- Ti6IrGe2 (P-62m), neutral Ti-site vacancy (14-fold site), supercell size: 27 atoms: r2SCAN meta-GGA D(E) averaged from about 0.4 eV below to about 0.4 eV above EF 0.967 states/eV per atom
- Sr5Ga9 (C2/m), neutral Ga vacancy (3-fold site), 42-atom cell: r2SCAN meta-GGA average outward breathing displacement of the defect's nearest neighbours -0.100 Å, largest displacement of a host atom 0.131 Å
- AuInSn (F-43m), Ga substitutional on In, substituted fraction x = 1/8: PET-OMat-S (machine-learned potential) energy of substitution 0.10 eV
- InGaAl4As6 (P3m1), neutral Al-on-As antisite (site 2 of 6), 48-atom cell: mBEEF (remark: doubtful) net spin magnetic moment per cell 0.202 μ_B, maximum local spin moment 0.018 μ_B
- BaUSi2O8 (Cmcm), neutral O interstitial, supercell size: 24 atoms: DD-r²SCANH (remark: doubtful) computed largest Eg near the Fermi energy 2.987 eV, net spin magnetic moment per cell 2 μ_B
- Rb3AuSn4 (Pmmn), Hg substitutional on Au, substituted fraction x = 1/4: vdW-DF-C09 computed highest occupied to lowest unoccupied eigenvalue gap 0.000 eV
- K2Na2SSe (P4mm), Te substitutional on S, substituted fraction x = 1/4: r2SCAN meta-GGA energy of substitution 0.43 eV
- V3Ga2, (100) film, about 10 Å thick: r2SCAN meta-GGA D(E) averaged from about 0.2 eV below to about 0.2 eV above EF 0.813 states/eV per atom
- EuHg (Pm-3m): HSE06 hybrid DFT computed electronic band gap 0.00 eV
- PtAu15 (P-6m2): r2SCAN meta-GGA D(E) averaged from about 0.4 eV below to about 0.4 eV above EF 0.298 states/eV per atom
- ZrCoSi (Pnma), (100) surface, 12.8 Å film: r²SCAN+rVV10 computed electronic band gap 0.00 eV
- Pb8Bi4IBr3 (R-3m): GGA-PBEsol atomic volume 34.0 Å³ per atom